Simulation summary

crystal; theory; remark; reaction energy (each species adsorbed separately) [eV]
the reaction CH2C* → CHC* + H* on Ru(0001); RPBE//rev-vdW-DF2; not checked against measurements; 0.05